First-principles data

* α-Bi2SeO5 (Aem2, orthorhombic): vdW-DF-cx calculated direct band gap 2.972 eV